Computed values

| compound | system | method | remark | segregation energy from a substitutional site in bulk MoSi2 (negative if bound) [eV] |
|---|---|---|---|---|
| Mo-site Al at the symmetric tilt grain boundary with (114) boundary plane and [1-10] tilt axis in C11b MoSi2 | substitutional at a Mo site 2.1 Å from the GB plane, one solute per 0.81 nm² | r²SCAN | not checked against measurements | -1.55 |